DFT results

formula  symmetry  system  functional  remark  result
Al5N6Sc(10-10) slab  No. 157  9.6-Å-thick slab  GGA-PBEsol  -  ionization energy 5.98 eV
Ge6Se5Te(010) slab  No. 8  5.9-Å-thick slab  r²SCAN  -  ionization energy 5.32 eV
Sn3Ge4S3Te4  Cm  neutral S vacancy (site 1 of 3), 42-atom cell, from the pure elements  GGA-PBEsol  -  formation enthalpy 2.20 eV
Au8CaPd4  No. 12  neutral gold interstitial, 26-atom cell, chemical potentials of the pure elements  r²SCAN+SOC  doubtful: it includes the strain energy of another functional's geometry  formation enthalpy 1.21 eV